r2SCAN on r2SCAN+rVV10 geometries predicts that an F atom (bonded to Mo) of intact adsorbed MoF6 on hydroxylated alpha-phase Al2O3 (0001) with 15.3 × 10¹⁴ bridging OH groups per cm² (surface coverage 0.73 nm⁻²) (remark: a bond of the surface opens) has a ground-state Bader charge of F of -0.54 e.
r2SCAN on r2SCAN+rVV10 geometries predicts that an F atom (in C5H2F5O2; bonded to C; one of 4 alike) of reacted hexafluoroacetylacetone (enol) (split into C5H2F5O2 (on Ti) and F (on Ti)) on TiN(100) (clean surface) (surface coverage 0.86 nm⁻²) (remark: other products may be lower) has a ground-state Bader charge of F of -0.67 e, a Bader charge on core-ionised F, counting the hole's positive charge of 0.03 e, an extra electrons in the adsorbate's Bader volumes with the core hole relative to the ground state (overestimate of charge transfer) of 0.50 and a range of initial-state F 1s core-level shifts among like atoms (max − min) of 0.16 eV.
r2SCAN on r2SCAN+rVV10 geometries gives an F atom (in F4HW; bonded to W; accepting an H bond from O; one of 4 alike) of the adsorbed product of the step O-WF5* + Si2H6 → O-WHF4* + SiH2(SiH3)F (earlier: WF6 binds at O-H and loses F as HF) on α-cristobalite SiO2(101) surface with 4.9 single silanol groups per nm² (surface coverage 0.61 nm⁻²) (remark: the product may have lower forms; less sure, as electrons probably drifted into a level that the hole pulls down) a Bader charge on core-ionised F, counting the hole's positive charge of 0.03 e and an extra electrons in the adsorbate's Bader volumes with the core hole relative to the ground state (overestimate of charge transfer) of 0.21.
r2SCAN on r2SCAN+rVV10 geometries gives an F atom (bonded to Mo) of intact adsorbed MoF6 on bare Ru(0001) (coverage 0.99 per nm²) (remark: at best metastable, as a reacted form is lower) a ground-state Bader charge of F of -0.57 e, a Bader charge on core-ionised F, counting the hole's positive charge of 0.03 e and an extra electrons in the adsorbate's Bader volumes with the core hole relative to the ground state (overestimate of charge transfer) of 0.87.
r2SCAN on r2SCAN+rVV10 geometries predicts that an F atom (bonded to Al of the surface) of reacted NF3 (split into N (on Al and Ni) and 3 × F (on Al)) on bare NiAl(110) (coverage 1.08 per nm²) (remark: other products may be lower) has a ground-state Bader charge of F of -0.87 e, a Bader charge on core-ionised F, counting the hole's positive charge of -0.06 e and an extra electrons in the adsorbate's Bader volumes with the core hole relative to the ground state (overestimate of charge transfer) of 0.28.
r2SCAN meta-GGA gives magnesium substituting for zinc next to fluorine substituting for oxygen (Mg(Zn)–F(O)) in IGZO (P2/m) (Ga and Zn ordered in rows, charge +1, on the O site with 1 Zn at 1.98 Å and 3 In at 2.15 to 2.17 Å, atom: F with 1 Mg at 2.03 Å and 3 In at 2.34 to 2.36 Å, part of the defect) a ground-state Bader charge of F of -0.83 e.
r2SCAN meta-GGA predicts that fluorine in an interstitial position next to a gallium-site vacancy (F(i)–V(Ga)) in wurtzite gallium(III) nitride (P6_3mc) (charge -2, atom: F with 1 N at 1.47 Å, part of the defect) has a ground-state Bader charge of F of -0.40 e.
r2SCAN on r2SCAN+rVV10 geometries predicts that an F atom (bonded to Si of the surface; one of 3 alike) of reacted NF3 (split into N (on Ni and Si) and 3 × F (on Si)) on clean NiSi(010) surface (indexed in Pnma with b as the shortest axis) (surface coverage 0.89 nm⁻²) (remark: the thin slab distorts; the surface is metastable, as it has a lower form; other products may be lower) has a ground-state Bader charge of F of -0.85 e, a Bader charge on core-ionised F, counting the hole's positive charge of -0.08 e, an extra electrons in the adsorbate's Bader volumes with the core hole relative to the ground state (overestimate of charge transfer) of 0.26 and a range of initial-state F 1s core-level shifts among like atoms (max − min) of 0.09 eV.
r2SCAN meta-GGA gives an additional F atom in a-Ti37Al27C36 (in one cell, at the highest saddle of the easiest endless path, with nearby atoms Al 1.78, Ti 2.06, Al 2.21 Å away) (remark: a learned potential made the glass) a F net atomic charge (Bader partitioning) of -1.00 e, a F partial volume (approx.) of 12.1 Å³ and a largest displacement of any host atom (here Al) of 0.86 Å.
r2SCAN on r2SCAN+rVV10 geometries gives an F atom (bonded to Al of the surface; accepting an H bond from F, accepting 2 H bonds from N) of reacted F2 (split into HF (with H from the slab, with no bond to the surface) and F (on Al)) on AlN(0001) with NH2 (θ = 3/4) and NH3 (θ = 1/4) coadsorbed on separate top-layer Al atoms (surface coverage 1.00 nm⁻²) (remark: the slab has an unscreened polarization field; other products may be lower) a ground-state Bader charge of F of -0.88 e, a Bader charge on core-ionised F, counting the hole's positive charge of -0.06 e and an extra electrons in the adsorbate's Bader volumes with the core hole relative to the ground state (overestimate of charge transfer) of 0.15.
r2SCAN on r2SCAN+rVV10 geometries predicts that an F atom (bonded to Si of the surface) of reacted SiF4 (split into F3Si (on Co) and F (on Si)) on bare CoSi2(111), ending in a Si-Co-Si trilayer (coverage 0.91 per nm²) (remark: other products may be lower) has a ground-state Bader charge of F of -0.85 e, a Bader charge on core-ionised F, counting the hole's positive charge of -0.08 e and an extra electrons in the adsorbate's Bader volumes with the core hole relative to the ground state (overestimate of charge transfer) of 0.30.
r2SCAN on r2SCAN+rVV10 geometries predicts that an F atom (bonded to Hf of the surface) of reacted SiF4 (split into F3Si (on Hf and O) and F (on Hf)) on bare monoclinic HfO2(-111) (coverage 0.76 per nm²) (remark: other products may be lower) has a ground-state Bader charge of F of -0.77 e, a Bader charge on core-ionised F, counting the hole's positive charge of -0.02 e and an extra electrons in the adsorbate's Bader volumes with the core hole relative to the ground state (overestimate of charge transfer) of 0.23.
r2SCAN on r2SCAN+rVV10 geometries gives an F atom (bonded to 3 Cu of the surface; one of 2 alike) of reacted XeF2 (split into Xe (with no bond to the surface) and 2 × F (on Cu)) on clean Cu(111) surface (surface coverage 1.14 nm⁻²) (remark: other products may be lower) a ground-state Bader charge of F of -0.72 e, a Bader charge on core-ionised F, counting the hole's positive charge of -0.07 e and an extra electrons in the adsorbate's Bader volumes with the core hole relative to the ground state (overestimate of charge transfer) of 0.38.
r2SCAN on r2SCAN+rVV10 geometries predicts that an F atom (bonded to Si of the surface; accepting an H bond from N) of reacted XeF2 (split into Xe (with no bond to the surface), F (with no bond to the surface) and F (on Si)) on Si3N4(0001) (β phase, NH2: 6.0 nm⁻², NH: 6.0 nm⁻²) (surface coverage 0.67 nm⁻²) (remark: other products may be lower) has a ground-state Bader charge of F of -0.87 e, a Bader charge on core-ionised F, counting the hole's positive charge of -0.05 e and an extra electrons in the adsorbate's Bader volumes with the core hole relative to the ground state (overestimate of charge transfer) of 0.17.
r2SCAN on r2SCAN+rVV10 geometries gives an F atom (bonded to Si, and to Mo of the surface; one of 3 alike) of intact adsorbed SiF4 on clean Mo(110) surface (surface coverage 0.89 nm⁻²) (remark: at best metastable, as a reacted form is lower) a ground-state Bader charge of F of -0.83 e, a Bader charge on core-ionised F, counting the hole's positive charge of -0.10 e and an extra electrons in the adsorbate's Bader volumes with the core hole relative to the ground state (overestimate of charge transfer) of 0.51.
r2SCAN on r2SCAN+rVV10 geometries predicts that an F atom (bonded to Mo, and to Al of the surface; F-Mo 2.26 Å, F-surface Al 1.81 Å; one of 2 alike) of intact adsorbed MoF6 on RuAl(110) (clean surface) (surface coverage 1.00 nm⁻²) (remark: partly dissociated, with a bond stretched by over 18%; at best metastable, as a reacted form is lower) has a ground-state Bader charge of F of -0.82 e, a Bader charge on core-ionised F, counting the hole's positive charge of -0.10 e and an extra electrons in the adsorbate's Bader volumes with the core hole relative to the ground state (overestimate of charge transfer) of 0.48.
r2SCAN on r2SCAN+rVV10 geometries predicts that an F atom (in C4F5; bonded to C; F-C 1.32 Å; one of 4 alike) of reacted hexafluorobutadiene (split into C4F5 (on Si) and F (on Si)) on (OH + H)/Si(100)-(2×1) (one pair per dimer, all OH on one side of the row) (surface coverage 0.85 nm⁻²) (remark: other products may be lower) has a ground-state Bader charge of F of -0.66 e, a Bader charge on core-ionised F, counting the hole's positive charge of 0.07 e, an extra electrons in the adsorbate's Bader volumes with the core hole relative to the ground state (overestimate of charge transfer) of 0.14 and a range of initial-state F 1s core-level shifts among like atoms (max − min) of 0.09 eV.
r2SCAN meta-GGA gives an additional F atom in a-Ti35Al15N50 (in one cell, at the highest saddle of the easiest endless path, with nearby atoms Ti 2.00, Al 2.27, N 2.28 Å away) (remark: a learned potential made the glass) a F net atomic charge (Bader partitioning) of -0.84 e, a F partial volume (approx.) of 1.5 Å³, a change in the cell's magnetic moment on adding F of -0.30 μB and a largest displacement of any host atom (here N) of 0.80 Å.
r2SCAN on r2SCAN+rVV10 geometries predicts that an F atom (bonded to Hf; accepting an H bond from O; one of 3 alike) of intact adsorbed HfF4 on 4H-SiC(0001) surface functionalized with one OH at each top-layer Si site (surface coverage 1.02 nm⁻²) (remark: an idealized termination) has a ground-state Bader charge of F of -0.73 e, a Bader charge on core-ionised F, counting the hole's positive charge of 0.02 e and an extra electrons in the adsorbate's Bader volumes with the core hole relative to the ground state (overestimate of charge transfer) of 0.14.
r2SCAN meta-GGA predicts that interstitial F at the coherent twin boundary on (112) in W (Im-3m) has a Bader charge of F at the lowest-energy site in the fault of -0.85 e, a nearest-neighbor distance of F at the most stable fault site of 2.082 Å, a net atomic charge of F from Bader analysis, far from the fault of -0.84 e, a nearest-neighbor distance of F far from the fault of 2.014 Å and a ΔV_rel at a site remote from the fault plane of 11.1 Å³.
r2SCAN meta-GGA predicts that a vacancy of F next to interstitial H in CaF2 (Fm-3m) (charge 0, atom: F with 4 Ca at 2.35 to 2.36 Å, 2.7 Å from the defect) (remark: the H fills the vacancy) has a ground-state Bader charge of F of -0.85 e and a shift in the QTAIM atomic charge of F from its value in the defect-free crystal of 0.00 e.
r2SCAN meta-GGA gives Al on Ga's site next to F on O's site in β-Ga2O3 (C2/m) (charge +1, on the Ga site with 6 O at 1.94 to 2.07 Å and the O site with 3 Ga at 1.84 to 1.94 Å, atom: F with 2 Ga at 1.95 to 2.25 Å and 1 Al at 2.02 Å, part of the defect) a ground-state Bader charge of F of -0.83 e.
r2SCAN meta-GGA gives fluorine trapped by the silicon vacancy in trimolybdenum silicide (Pm-3n) (F at a site neighboring 5 Mo) a partial charge on fluorine from Bader analysis of -0.78 e and a F Bader volume of 8.9 Å³.
r2SCAN meta-GGA gives fluorine in an interstitial position (F(i)) in titanium trialuminide (I4/mmm) (most favorable position, F surrounded by 2 Al and 1 Ti atoms) a partial charge on fluorine from Bader analysis of -1.04 e and a F Bader volume of 9.8 Å³.